Task: estimate the PBEsol result for rhombohedral Ga4CdP4S (space group R3m, rhombohedral).
Answer: orientationally averaged effective hole mass (harmonic average) 0.231 m0

Q: What does r2SCAN give for trigonal CaMgCu2P2 (calcium magnesium copper phosphide) (space group P-3m1, trigonal)?
A: The E_form is -0.74 eV per atom.

Q: What does PET-OMat-S (machine-learned potential) give for TaCo5 (space group C2/m) (remark: without LO-TO splitting)?
A: The highest Γ-point phonon frequency is 242 cm⁻¹.

Task: estimate the PBEsol+DMFT result for Sc2IrCo (space group P4/mmm) (P4/mmm order with 33% unlike pairs).
Answer: largest paramagnetic-state d-shell local moment at long times 0.247 μ_B, largest equal-time local magnetic moment of any d shell 1.428 μ_B and quasiparticle mass renormalisation 1.387

Task: estimate the r2SCAN+D3(BJ)-ATM result for monoclinic IrSnSe4 (iridium tin selenide) (space group P2/m, monoclinic).
Answer: density of states within about 0.2 eV of the Fermi energy 0.397 states/eV per atom

Task: estimate the PBEsol result for monoclinic Ge3Sn3Se5Te (space group C2/m, monoclinic).
Answer: E_form -0.28 eV per atom

Task: estimate the PBEsol result for monoclinic KRb5Ag2Br4 (potassium rubidium silver bromide) (space group C2/m, monoclinic) (-1.5% strain applied along the [100] axis).
Answer: V/N 40.7 Å^3/atom

Task: estimate the r2SCAN result for cubic Pb3SrPo4 (space group Pm-3m, cubic).
Answer: V/N 37.9 Å^3/atom